Computed values

Σ43 (335)[1-10] symmetric tilt grain boundary in CsCl-type RhAl by PBEsol (remark: not checked against measurements) -> separation energy 3.48 J m⁻²
MoCl4* on the Si-terminated hexagonal MoSi2(10-11) surface by RPBE//rev-vdW-DF2 (remark: the same calculation in rev-vdW-DF2 missed its lab check on binding energies; the surface itself rearranges; some starts fell apart, so it may be short-lived) -> harmonic Gibbs free energy of adsorption at 10 Pa and 200 °C 0.67 eV, harmonic Gibbs free energy of adsorption at 10 Pa and 300 °C 0.95 eV, harmonic Gibbs free energy of adsorption at 10 Pa and 400 °C 1.24 eV